Relaxed structures from a DFT study of these cases:
- an O vacancy with added NH near the interface of amorphous HfO2 on amorphous SiO2
- an O vacancy near the interface of amorphous HfO2 on amorphous SiO2

They can include metastable forms and reference structures, such as a clean host or a free molecule. Learned potentials proposed many of the starting structures, and made any amorphous part.

A periodic cell (HHf40NO149Si35, charge +1, net moment 1 μB), relaxed in r2SCAN:
226
Lattice="11 0 0 0 11 0 0 0 24.3671" pbc="T T T"
O 6.999 3.676 0.069
Hf 8.005 7.351 0.104
Si 7.951 2.357 0.16
Hf 3.25 10.76 0.226
O 0.698 8.695 0.483
O 1.131 3.256 0.553
O 6.992 1.252 0.941
Hf 4.294 7.61 0.873
O 9.275 2.79 1.041
Hf 10.57 4.645 1.128
O 6.211 8.02 1.195
O 1.555 0.254 1.264
Hf 10.754 10.332 1.284
O 9.006 8.707 1.383
O 8.684 5.834 1.458
Hf 7.233 10.079 1.472
O 3.939 0.885 1.862
O 3.359 9.266 1.902
O 9.005 0.137 1.978
Hf 2.179 2.1 2.044
O 0.627 5.904 2.271
O 4.187 3.386 2.479
O 3.439 6.714 2.468
Hf 5.641 1.954 2.658
O 0.173 1.52 2.943
O 5.798 10.777 2.922
O 7.356 3.027 2.969
O 0.196 9.138 2.961
Hf 9.225 1.903 3.07
O 9.805 4.145 3.2
Hf 7.88 4.99 3.184
Hf 1.653 7.672 3.223
O 7.519 9.133 3.293
O 1.582 3.531 3.374
Hf 9.331 8.298 3.405
Hf 3.705 10.464 3.511
Hf 3.998 5.075 3.626
O 5.962 5.521 3.627
O 2.532 1.022 3.919
Hf 0.386 5.023 4.296
O 8.341 6.678 4.316
O 8.155 0.612 4.35
O 10.928 7.14 4.412
O 2.748 8.773 4.518
O 5.349 1.673 4.606
O 2.199 6.006 4.587
Hf 6.667 10.116 4.829
Hf 1.096 2.02 4.947
O 9.968 2.349 5.155
O 4.673 10.195 5.249
O 3.908 3.89 5.303
O 9.242 9.115 5.308
O 7.615 4.44 5.436
O 6.154 8.202 5.485
O 0.26 0.205 5.641
O 4.472 6.328 5.58
Hf 6.551 6.236 5.704
O 1.29 3.885 5.783
O 10.163 5.317 5.979
Hf 9.192 0.379 6.057
Hf 9.84 7.334 6.216
Hf 4.159 8.388 6.172
Hf 4.442 2.181 6.293
Hf 9.072 3.655 6.54
Hf 2.783 5.187 6.532
O 2.416 1.595 6.605
O 7.287 10.681 6.696
O 8.063 6.833 7.062
O 0.445 8.21 7.081
O 8.397 1.861 7.165
Hf 0.845 10.242 7.231
O 5.941 2.872 7.541
O 2.731 9.618 7.471
O 4.852 0.582 7.577
O 3.317 6.951 7.604
O 1.205 5.652 7.818
O 9.835 10.41 7.792
O 3.444 3.722 7.912
O 0.063 3.09 7.954
O 5.9 5.755 8.026
O 5.078 8.782 7.961
Hf 6.786 0.972 8.192
O 8.879 4.352 8.438
Hf 1.879 2.295 8.48
Hf 1.666 7.551 8.639
O 0.902 0.533 8.778
Hf 7.864 6.125 8.988
Hf 4.069 10.346 9.005
Hf 5.207 4.071 9.101
Hf 10.901 4.702 9.108
O 9.878 6.644 9.136
Hf 4.842 7.324 9.37
O 3.34 1.36 9.565
O 6.145 10.501 9.58
O 8.398 1.164 9.659
O 3.168 8.44 9.748
O 0.436 9.014 9.673
O 6.873 7.651 9.762
Hf 10.112 10.836 9.788
O 5.848 2.364 10.142
O 6.947 4.654 10.138
O 4.001 5.578 10.115
O 1.442 3.582 10.195
O 1.115 6.312 10.242
Hf 8.028 2.955 10.583
O 9.096 9.268 10.695
O 9.896 3.77 10.836
Hf 10.476 7.641 10.848
Hf 7.069 9.364 10.971
O 4.034 10.647 11.246
O 10.717 0.979 11.262
O 5.109 8.354 11.309
Hf 4.193 1.723 11.431
O 8.851 6.576 11.559
Hf 0.385 2.722 11.753
N 3.839 3.87 11.803
Hf 2.379 5.511 11.753
Si 4.207 9.368 12.227
O 7.326 10.871 12.194
O 2.31 1.733 12.388
O 7.828 2.454 12.422
H 4.608 4.181 12.41
O 0.694 7.143 12.453
O 5.435 1.548 12.935
O 1.069 4.418 12.909
O 7.267 8.139 12.893
O 2.787 9.019 12.897
Si 7.012 1.193 13.062
Si 8.379 6.925 13.055
O 3.435 6.313 13.216
O 5.227 9.68 13.476
Si 1.736 1.426 13.905
O 0.396 2.373 13.885
O 7.731 5.736 13.911
O 9.607 7.608 13.86
Si 0.183 7.202 14.007
O 1.331 10.883 14.046
Si 6.289 8.667 14.147
Si 2.054 9.461 14.287
O 9.592 4.028 14.394
Si 0.237 4.188 14.491
Si 4.337 6.216 14.549
O 7.506 0.959 14.583
O 4.95 4.7 14.635
O 5.521 7.34 14.616
O 0.941 8.408 14.742
O 0.393 5.831 14.774
O 2.822 1.867 14.979
Si 8.357 4.801 15.1
O 7.291 9.391 15.18
O 3.157 9.568 15.44
O 7.165 3.874 15.701
Si 7.854 10.855 15.692
Si 5.564 3.918 15.946
O 3.53 6.445 15.94
O 0.678 3.758 16.003
O 9.425 10.92 16.111
O 5.009 2.414 16.17
O 8.886 5.736 16.315
Si 3.501 1.91 16.453
O 0.522 1.284 16.96
Si 3.497 9.919 16.97
O 7.113 0.178 17.082
O 3.349 0.501 17.195
O 5.052 9.655 17.198
Si 1.025 2.826 17.262
O 5.01 4.718 17.255
Si 10.142 0.556 17.432
O 2.638 2.905 17.391
Si 4.237 6.144 17.378
O 5.428 7.174 17.692
Si 8.994 5.726 17.927
O 2.619 9.017 17.967
Si 6.274 10.222 18.055
O 9.277 1.706 18.199
O 10.306 6.524 18.426
O 8.919 4.223 18.476
O 3.129 6.413 18.525
O 7.747 6.418 18.622
O 7.094 8.928 18.579
O 10.364 10.416 18.56
O 0.336 3.266 18.663
Si 6.55 7.423 18.814
Si 9.774 3.002 19.042
Si 2.661 7.87 19.113
O 5.888 0.096 19.353
O 1.207 7.721 19.727
Si 10.694 7.213 19.837
Si 9.829 10.126 20.069
O 9.806 8.52 20.226
O 5.972 7.147 20.298
O 3.679 8.383 20.281
O 8.35 10.711 20.349
Si 6.905 0.395 20.572
O 9.541 2.829 20.643
O 7.074 1.985 20.735
O 10.506 6.13 21.041
O 10.823 10.864 21.128
Si 4.699 7.527 21.211
Si 8.211 2.773 21.571
O 3.864 6.241 21.717
O 7.666 4.247 21.94
O 6.211 10.825 21.91
O 5.311 8.4 22.452
Si 0.354 0.321 22.578
O 0.918 1.86 22.56
Si 10.636 6.563 22.605
O 1.002 7.501 22.565
O 5.114 4.189 22.716
O 2.509 4.104 22.778
Si 3.797 5.116 22.895
O 1.664 10.286 22.913
O 8.423 1.996 23.003
Si 6.074 9.709 23.035
Si 6.619 4.595 23.136
O 9.374 7.419 23.087
Si 1.885 2.788 23.492
O 6.748 6.127 23.547
Si 1.531 8.683 23.494
O 10.751 5.338 23.671
O 10.368 0.027 23.797
O 7.473 9.365 23.782
O 3.113 8.644 23.864
O 3.016 1.788 24.102
O 3.857 5.92 24.291
O 5.223 10.301 24.303

A periodic cell (HHf40NO149Si35, charge +1, net moment 1 μB), relaxed in r2SCAN:
226
Lattice="11 0 0 0 11 0 0 0 24.3671" pbc="T T T"
O 3.877 5.882 0.002
O 7.017 3.642 0.117
Hf 8.003 7.357 0.123
Si 8.019 2.345 0.18
Hf 3.209 10.727 0.295
O 0.76 8.598 0.483
O 1.124 3.269 0.57
O 7.071 1.193 0.919
Hf 4.307 7.591 0.943
O 9.33 2.799 1.066
Hf 10.591 4.688 1.127
Hf 10.765 10.202 1.226
O 8.703 5.747 1.32
O 6.225 8.051 1.278
O 1.481 0.259 1.36
O 9.024 8.672 1.445
Hf 7.311 10.07 1.529
O 3.917 0.843 1.901
O 3.344 9.255 1.938
O 9.152 0.173 2.015
Hf 2.232 2.176 2.083
O 0.536 6.016 2.328
O 4.253 3.289 2.378
O 3.396 6.716 2.513
Hf 5.693 1.891 2.605
O 7.422 2.921 2.931
O 5.811 10.758 2.896
Hf 7.814 4.913 2.997
O 0.212 9.114 3.001
O 0.333 1.832 3.112
Hf 9.316 1.924 3.115
O 1.92 3.89 3.206
O 9.807 4.174 3.215
Hf 1.66 7.672 3.296
O 5.883 5.437 3.433
O 7.649 9.268 3.389
Hf 3.806 4.928 3.519
Hf 9.378 8.29 3.531
Hf 3.672 10.491 3.547
O 2.601 1.133 3.999
O 8.237 6.647 4.04
Hf 0.367 5.06 4.315
O 8.256 0.623 4.396
O 5.468 1.661 4.585
O 10.899 7.121 4.574
O 2.737 8.833 4.563
O 2.184 6.067 4.663
Hf 6.655 10.245 4.851
Hf 1.109 1.971 5.102
O 9.985 2.345 5.228
O 3.947 3.939 5.303
O 7.549 4.431 5.256
Hf 6.549 6.319 5.335
O 6.135 8.294 5.33
O 4.651 10.281 5.269
O 9.304 8.988 5.482
O 4.541 6.363 5.643
O 1.313 3.89 5.718
O 0.343 0.168 5.785
O 10.129 5.276 6.045
Hf 9.248 0.354 6.129
Hf 4.511 2.216 6.238
Hf 4.188 8.421 6.158
Hf 8.915 3.679 6.452
Hf 9.869 7.274 6.476
Hf 2.823 5.239 6.558
O 2.51 1.674 6.676
O 7.347 10.673 6.712
O 7.869 6.665 6.947
O 8.449 1.853 7.19
O 0.574 8.1 7.198
O 2.907 9.829 7.412
Hf 0.887 10.107 7.363
O 4.964 0.662 7.537
O 6.007 2.92 7.479
O 3.226 7.065 7.559
O 1.24 5.543 7.929
O 5.149 8.815 7.906
O 9.89 10.382 7.854
O 0.098 3.012 8.008
O 3.453 3.796 7.959
Hf 6.874 1.029 8.228
O 8.791 4.293 8.392
O 5.609 5.751 8.398
Hf 1.897 2.319 8.548
O 1.047 0.469 8.85
Hf 7.685 6.051 8.916
O 9.71 6.663 8.909
Hf 1.657 7.32 8.909
Hf 4.174 10.57 9.01
Hf 10.77 4.638 9.106
Hf 5.196 3.866 9.166
Hf 4.806 7.442 9.28
O 3.046 8.87 9.413
O 3.521 1.535 9.564
O 6.17 10.511 9.571
O 8.518 1.11 9.666
O 0.406 8.898 9.679
O 6.856 7.64 9.786
Hf 10.159 10.82 9.841
O 6.099 2.186 9.997
O 6.945 4.574 10.175
O 3.199 6.461 10.154
O 1.431 3.586 10.302
O 0.717 6.126 10.408
Hf 8.031 2.888 10.603
O 9.029 9.309 10.695
O 9.855 3.769 10.82
Hf 10.272 7.615 10.814
Hf 7.029 9.375 10.984
N 4.105 3.974 11.112
O 4.955 8.482 11.178
O 10.803 0.966 11.262
O 3.911 10.765 11.289
Hf 4.111 1.855 11.529
Hf 2.421 5.254 11.565
H 4.836 4.339 11.737
O 8.74 6.585 11.667
Hf 0.262 2.73 11.886
Si 4.108 9.438 12.2
O 7.248 10.893 12.197
O 2.308 1.96 12.415
O 7.907 2.427 12.468
O 0.327 7.589 12.473
O 5.447 1.692 12.931
O 7.102 8.151 12.889
O 2.773 8.874 12.905
O 0.937 4.458 13.019
Si 6.995 1.218 13.076
O 3.359 6.025 13.146
Si 8.229 6.958 13.141
O 5.134 9.741 13.44
O 0.253 2.119 13.825
Si 1.729 1.511 13.913
O 7.572 5.75 13.973
Si 10.951 7.512 14.036
O 1.717 10.935 14.017
O 9.334 7.689 14.072
Si 6.119 8.673 14.145
Si 2.106 9.422 14.3
O 9.58 4.198 14.385
Si 0.179 4.568 14.517
Si 4.241 6.094 14.492
O 5.319 7.334 14.511
O 7.412 0.938 14.606
O 4.957 4.635 14.657
O 0.337 6.154 14.788
O 0.762 8.686 14.767
O 2.762 2.14 14.951
Si 8.274 4.825 15.124
O 7.095 9.382 15.219
O 3.182 9.324 15.491
O 7.151 3.817 15.731
Si 7.722 10.831 15.722
O 0.685 3.908 15.903
O 3.455 6.332 15.902
Si 5.543 3.885 15.987
O 9.293 10.891 16.147
O 4.945 2.399 16.259
O 8.807 5.739 16.348
Si 3.397 1.966 16.43
O 0.357 1.416 16.837
O 3.12 0.487 16.979
Si 3.375 9.905 16.982
O 6.986 0.204 17.1
Si 0.92 2.929 17.168
O 5.016 4.734 17.28
Si 4.22 6.155 17.33
Si 10.049 0.617 17.4
O 2.524 2.916 17.409
O 4.896 9.75 17.401
O 5.415 7.219 17.566
Si 8.906 5.747 17.956
O 2.481 9.061 18.018
Si 6.181 10.304 18.148
O 9.178 1.745 18.198
O 10.255 6.491 18.433
O 0.201 3.39 18.545
O 8.749 4.259 18.536
O 3.147 6.465 18.499
O 10.381 10.513 18.542
O 7.708 6.529 18.625
O 6.983 8.993 18.65
Si 6.458 7.47 18.772
Si 9.68 3.055 19.018
Si 2.611 7.881 19.124
O 5.888 0.21 19.442
O 1.173 7.641 19.736
Si 10.642 7.209 19.828
Si 9.854 10.168 20.043
O 5.835 7.102 20.216
O 9.797 8.558 20.163
O 3.594 8.393 20.325
O 8.388 10.779 20.351
Si 6.951 0.463 20.628
O 9.566 2.882 20.636
O 7.111 2.052 20.797
O 10.423 6.153 21.05
O 10.885 10.844 21.112
Si 4.653 7.539 21.216
Si 8.268 2.831 21.608
O 3.853 6.261 21.8
O 7.715 4.292 22.02
O 6.299 10.882 21.977
O 5.357 8.438 22.387
O 1.001 7.507 22.518
Si 0.383 0.282 22.578
O 0.935 1.825 22.595
Si 10.631 6.578 22.604
O 2.538 4.077 22.817
O 5.137 4.188 22.752
O 8.516 2.034 23.023
Si 3.813 5.108 22.952
O 1.697 10.254 22.953
O 9.382 7.436 23.122
Si 6.071 9.735 23.054
Si 6.633 4.594 23.197
Si 1.884 2.773 23.531
Si 1.583 8.627 23.485
O 6.714 6.128 23.623
O 10.803 5.358 23.664
O 7.455 9.368 23.839
O 10.368 10.936 23.76
O 3.154 8.58 23.881
O 2.991 1.774 24.187
O 5.159 10.314 24.274

A periodic cell (HHf40NO149Si35), relaxed in r2SCAN:
226
Lattice="11 0 0 0 11 0 0 0 24.3671" pbc="T T T"
O 7.044 3.651 0.078
Hf 8.019 7.361 0.14
Si 8.041 2.355 0.176
Hf 3.253 10.747 0.293
O 0.817 8.611 0.504
O 1.155 3.288 0.555
O 7.098 1.206 0.906
Hf 4.323 7.591 0.945
O 9.345 2.808 1.068
Hf 10.597 4.675 1.139
Hf 10.796 10.214 1.24
O 1.51 0.272 1.341
O 8.702 5.753 1.34
O 6.241 8.042 1.252
O 9.05 8.681 1.435
Hf 7.337 10.099 1.525
O 3.941 0.865 1.896
O 3.408 9.282 1.897
O 9.167 0.173 2.008
Hf 2.25 2.192 2.088
O 0.533 6.012 2.317
O 4.248 3.305 2.393
O 3.391 6.721 2.497
Hf 5.692 1.911 2.658
O 7.431 2.932 2.933
O 5.841 10.785 2.892
Hf 7.827 4.923 3.037
O 0.214 9.12 3
O 0.324 1.832 3.086
Hf 9.313 1.923 3.127
O 1.911 3.892 3.207
O 9.815 4.172 3.217
Hf 1.642 7.655 3.285
O 7.636 9.24 3.36
Hf 3.81 4.945 3.549
O 5.894 5.432 3.45
Hf 9.375 8.285 3.523
Hf 3.679 10.495 3.534
O 2.58 1.12 3.97
O 8.243 6.647 4.074
Hf 0.363 5.056 4.327
O 8.248 0.608 4.381
O 2.739 8.832 4.498
O 5.425 1.701 4.61
O 10.896 7.123 4.559
O 2.171 6.069 4.654
Hf 6.662 10.202 4.847
Hf 1.101 1.959 5.088
O 9.975 2.341 5.222
O 4.673 10.254 5.221
O 3.924 3.938 5.299
O 7.578 4.423 5.291
O 6.139 8.266 5.342
Hf 6.537 6.302 5.378
O 9.293 8.995 5.454
O 4.522 6.347 5.606
O 0.312 0.166 5.749
O 1.294 3.888 5.713
Hf 9.224 0.35 6.133
O 10.136 5.285 6.057
Hf 4.143 8.419 6.142
Hf 4.488 2.247 6.312
Hf 8.95 3.659 6.497
Hf 9.865 7.278 6.463
O 2.478 1.689 6.647
Hf 2.801 5.23 6.574
O 7.322 10.657 6.704
O 7.889 6.677 6.955
O 8.399 1.841 7.182
O 0.554 8.059 7.215
O 2.847 9.836 7.259
Hf 0.889 10.073 7.309
O 4.928 0.62 7.5
O 3.173 7.077 7.485
O 5.981 2.9 7.565
O 9.839 10.337 7.818
O 3.458 3.744 7.922
O 5.106 8.776 7.892
O 0.04 3.036 7.974
O 1.265 5.517 7.97
Hf 6.801 0.994 8.226
O 8.778 4.267 8.438
O 5.64 5.785 8.366
Hf 1.843 2.314 8.51
O 0.968 0.472 8.769
Hf 7.687 6.044 8.906
Hf 1.737 7.356 8.938
Hf 4.044 10.42 8.909
O 9.709 6.632 8.95
Hf 10.79 4.663 9.138
Hf 5.152 3.948 9.247
Hf 4.828 7.447 9.357
O 3.385 1.352 9.505
O 6.106 10.458 9.545
O 3.146 8.715 9.612
O 0.418 8.929 9.65
O 8.465 1.105 9.656
O 6.905 7.648 9.791
Hf 10.138 10.806 9.784
O 3.319 6.222 10.012
O 6.019 2.158 10.064
O 6.947 4.583 10.192
O 1.364 3.55 10.252
O 0.78 6.168 10.434
Hf 8.039 2.908 10.555
O 9.024 9.323 10.697
Hf 10.31 7.635 10.806
O 9.849 3.758 10.855
N 4.037 3.795 10.992
Hf 7.016 9.381 10.952
O 10.768 0.951 11.218
Hf 4.168 1.819 11.307
O 5.082 8.385 11.307
O 3.979 10.697 11.329
Hf 2.579 5.1 11.49
O 8.821 6.605 11.74
Hf 0.281 2.686 11.876
Si 4.159 9.378 12.226
O 7.102 10.965 12.157
O 2.363 1.908 12.328
O 7.928 2.46 12.462
O 0.303 7.759 12.487
O 7.202 8.209 12.939
O 0.998 4.391 13.005
O 2.85 8.769 12.958
Si 7.086 1.244 13.088
O 5.478 1.823 13.093
O 3.458 5.932 13.097
Si 8.302 6.997 13.197
O 5.148 9.731 13.507
H 5.343 2.662 13.57
Si 1.842 1.475 13.834
O 0.332 1.997 13.793
O 7.638 5.776 14.022
Si 0.001 7.569 14.048
O 1.947 10.911 14.049
O 9.386 7.699 14.18
Si 6.155 8.658 14.159
Si 2.214 9.373 14.336
O 9.649 4.199 14.367
Si 4.328 6.03 14.43
Si 0.252 4.589 14.471
O 5.392 7.281 14.476
O 7.499 0.917 14.6
O 5.057 4.563 14.649
O 0.429 6.174 14.718
O 0.832 8.711 14.818
O 2.858 2.185 14.868
Si 8.359 4.827 15.131
O 7.096 9.369 15.274
O 3.264 9.227 15.556
O 7.236 3.811 15.756
O 3.536 6.268 15.844
Si 7.726 10.814 15.75
O 0.735 3.913 15.864
Si 5.63 3.891 16.03
O 9.283 10.868 16.213
O 5.002 2.409 16.26
Si 3.44 1.977 16.362
O 8.917 5.705 16.367
O 0.372 1.419 16.818
O 3.162 0.486 16.876
Si 3.379 9.906 17.011
O 6.917 0.241 17.071
Si 0.952 2.931 17.123
O 5.093 4.756 17.297
Si 4.297 6.188 17.277
Si 10.082 0.622 17.418
O 2.559 2.901 17.359
O 5.509 7.241 17.474
O 4.85 9.748 17.581
Si 8.97 5.745 17.974
O 2.421 9.122 18.045
O 9.215 1.753 18.218
Si 6.196 10.331 18.175
O 3.224 6.544 18.431
O 0.242 3.402 18.506
O 10.318 6.481 18.456
O 8.785 4.27 18.583
O 7.769 6.56 18.596
O 7.051 9.025 18.604
O 10.45 10.532 18.559
Si 6.515 7.502 18.714
Si 9.736 3.065 19.027
Si 2.643 7.916 19.111
O 5.96 0.235 19.475
O 1.244 7.58 19.764
Si 10.701 7.197 19.853
O 5.855 7.135 20.141
Si 9.924 10.172 20.056
O 9.877 8.563 20.165
O 3.631 8.431 20.304
O 8.454 10.77 20.36
Si 7.035 0.485 20.647
O 9.659 2.896 20.647
O 7.211 2.075 20.776
O 10.449 6.153 21.074
O 10.95 10.854 21.119
Si 4.699 7.571 21.179
Si 8.35 2.853 21.612
O 3.908 6.288 21.768
O 7.78 4.312 21.999
O 6.382 10.933 22.001
O 5.422 8.482 22.322
O 1.018 7.519 22.536
Si 0.429 0.291 22.593
O 0.975 1.836 22.596
Si 10.646 6.59 22.628
O 5.184 4.209 22.695
O 2.581 4.092 22.793
Si 3.859 5.125 22.919
O 8.574 2.053 23.023
Si 6.12 9.759 23.044
O 1.739 10.261 22.959
O 9.4 7.458 23.13
Si 6.677 4.609 23.164
Si 1.927 2.793 23.527
Si 1.625 8.634 23.496
O 6.754 6.144 23.581
O 10.807 5.363 23.676
O 7.487 9.377 23.841
O 10.403 10.934 23.758
O 3.201 8.573 23.855
O 3.035 1.795 24.172
O 5.191 10.336 24.245
O 3.922 5.888 24.338

A periodic cell (HHf40NO149Si35, charge +3, net moment 1 μB), relaxed in r2SCAN:
226
Lattice="11 0 0 0 11 0 0 0 24.3671" pbc="T T T"
Si 7.906 2.347 0.14
O 6.906 3.641 0.104
Hf 7.978 7.345 0.091
Hf 3.18 10.758 0.195
O 0.639 8.653 0.441
O 1.095 3.269 0.549
Hf 4.295 7.644 0.806
O 6.969 1.214 0.93
O 9.24 2.788 1.006
Hf 10.551 4.662 1.076
Hf 10.724 10.27 1.243
O 1.508 0.242 1.296
O 8.678 5.75 1.329
O 6.21 8.053 1.259
O 8.968 8.657 1.445
Hf 7.223 10.04 1.485
O 3.916 0.862 1.819
O 3.265 9.233 1.907
O 9.02 0.139 1.975
Hf 2.181 2.121 1.998
O 0.558 5.969 2.269
O 4.196 3.357 2.398
O 3.445 6.715 2.398
Hf 5.642 1.935 2.57
O 7.354 2.981 2.936
O 5.759 10.759 2.893
O 0.202 1.633 2.975
Hf 9.244 1.901 3.024
Hf 7.838 4.963 3.018
O 0.198 9.11 2.952
O 9.786 4.129 3.19
Hf 1.701 7.691 3.161
O 1.655 3.605 3.334
O 7.587 9.263 3.39
Hf 3.989 5.059 3.511
O 5.941 5.519 3.482
Hf 9.346 8.325 3.498
Hf 3.678 10.474 3.475
O 2.615 1.11 3.914
O 8.266 6.671 4.112
Hf 0.378 5.062 4.235
O 8.267 0.651 4.4
O 2.238 6.019 4.506
O 10.987 7.172 4.522
O 2.803 8.761 4.51
O 5.484 1.626 4.583
Hf 6.631 10.293 4.809
Hf 1.128 2.103 4.897
O 3.917 3.881 5.232
O 9.968 2.293 5.285
O 4.615 10.29 5.279
O 0.393 0.175 5.434
O 7.475 4.436 5.352
O 9.356 9.14 5.44
Hf 6.644 6.342 5.542
O 4.536 6.363 5.498
O 6.181 8.331 5.477
O 1.285 3.945 5.766
O 10.056 5.234 5.821
Hf 9.392 0.186 6.012
Hf 4.204 8.401 6.102
Hf 4.443 2.165 6.176
Hf 8.95 3.67 6.351
Hf 2.828 5.25 6.416
Hf 10.149 7.297 6.39
O 2.402 1.542 6.577
O 7.399 10.805 6.639
O 8.199 6.84 6.925
O 0.441 8.685 7.101
Hf 1.316 10.747 7.131
O 5.928 2.824 7.445
O 1.002 6.078 7.405
O 2.788 9.435 7.447
O 3.396 6.932 7.6
O 4.676 0.682 7.736
O 8.5 2.045 7.732
O 10.456 0.049 7.844
O 3.524 3.871 7.84
O 5.995 5.864 7.963
O 5.103 8.936 7.974
Hf 6.717 0.842 8.212
O 9.232 4.465 8.23
O 0.631 3.087 8.267
Hf 1.672 7.793 8.445
Hf 2.399 2.47 8.881
Hf 8 6.202 8.876
O 2.149 0.445 9
Hf 0.221 4.876 9.018
O 9.958 6.854 8.993
Hf 5.405 4.013 9.057
Hf 3.921 10.284 9.066
Hf 5.032 7.329 9.186
O 8.184 10.57 9.256
Hf 8.677 2.968 9.591
O 7.056 7.783 9.597
O 7.238 4.555 9.806
O 0.494 9.077 9.796
Hf 10.102 10.657 9.775
O 5.821 10.808 9.811
O 6.828 2.141 9.894
O 3.184 8.225 9.87
O 4.258 2.567 10.036
O 1.222 6.459 10.013
O 4.337 5.679 10.201
N 1.715 3.877 10.348
O 10.018 1.535 10.372
O 10.079 4.126 10.632
Hf 7.271 9.491 10.777
Hf 10.5 7.593 10.857
O 5.275 8.543 11.079
O 9.296 9.245 11.099
Hf 5.396 1.393 11.283
O 3.899 10.765 11.272
O 2.282 4.42 11.397
Hf 2.807 6.457 11.435
O 8.794 6.512 11.406
O 7.22 0.173 12.003
Hf 10.754 2.796 12.065
Si 4.322 9.416 12.067
O 1.302 1.592 12.319
O 0.818 6.954 12.364
O 6.407 2.399 12.677
O 3.02 8.61 12.652
O 3.915 1.851 12.836
O 9.062 2.092 12.774
O 7.277 8.14 12.779
Si 8.362 6.891 12.919
Si 7.633 1.411 13.061
O 3.433 6.146 13.251
Si 2.417 1.359 13.432
H 4.336 2.516 13.409
O 5.27 9.711 13.367
O 0.418 3.884 13.54
O 9.682 7.62 13.537
O 2.377 10.79 13.736
O 7.813 5.756 13.922
Si 0.225 7.255 13.875
Si 6.287 8.616 14.042
Si 2.385 9.245 14.079
O 0.941 8.614 14.346
O 5.509 7.286 14.474
O 7.54 0.86 14.56
Si 4.342 6.135 14.566
O 4.897 4.614 14.654
O 2.433 2.102 14.863
O 0.325 6.068 14.928
Si 0.014 4.463 14.979
O 9.443 4.106 15.105
O 7.253 9.307 15.122
Si 8.126 4.977 15.347
O 3.3 8.99 15.358
Si 7.782 10.754 15.697
O 6.995 3.948 15.868
O 4.818 2.306 15.964
Si 5.391 3.825 15.995
O 3.595 6.401 15.979
Si 3.294 1.804 16.235
O 9.325 10.809 16.176
O 0.709 3.905 16.302
O 8.456 6.08 16.489
O 3.209 0.252 16.587
Si 3.443 9.691 16.818
O 0.349 1.295 16.901
O 6.932 0.08 17.018
O 4.756 4.514 17.323
O 4.931 9.485 17.337
O 2.579 2.592 17.445
Si 0.973 2.733 17.383
Si 4.247 6.056 17.431
Si 10.021 0.54 17.456
O 5.601 6.893 17.686
O 2.479 8.997 17.9
Si 8.911 5.816 18.031
Si 6.197 10.118 18.075
O 9.138 1.69 18.21
O 9.016 4.243 18.299
O 10.268 6.609 18.388
O 3.176 6.477 18.56
O 7.077 8.845 18.559
O 10.299 10.43 18.596
O 0.305 3.083 18.813
Si 6.562 7.342 18.9
Si 9.692 2.987 19.028
O 7.805 6.363 19.043
Si 2.608 7.912 19.105
O 5.838 0.021 19.358
O 1.17 7.717 19.731
Si 10.651 7.242 19.828
Si 9.761 10.136 20.097
O 5.843 7.199 20.328
O 3.583 8.466 20.3
O 9.772 8.534 20.272
O 8.277 10.704 20.387
Si 6.824 0.372 20.586
O 9.375 2.9 20.614
O 6.944 1.969 20.748
O 10.457 6.121 21.002
O 10.754 10.897 21.136
Si 4.576 7.574 21.227
Si 8.074 2.79 21.561
O 3.745 6.274 21.707
O 6.125 10.802 21.928
O 7.544 4.257 21.978
O 0.95 7.515 22.511
O 5.232 8.372 22.512
Si 0.285 0.342 22.576
O 0.843 1.879 22.562
Si 10.603 6.551 22.558
O 5.017 4.214 22.744
O 2.429 4.121 22.762
Si 3.702 5.149 22.88
O 1.598 10.305 22.914
O 8.343 1.999 22.98
O 9.33 7.378 23.074
Si 6.017 9.69 23.054
Si 6.516 4.596 23.187
Si 1.822 2.804 23.472
Si 1.475 8.683 23.45
O 10.765 5.334 23.63
O 6.648 6.12 23.645
O 10.309 0.032 23.801
O 3.049 8.667 23.844
O 7.434 9.356 23.788
O 2.944 1.795 24.102
O 3.768 5.959 24.274
O 5.159 10.245 24.339
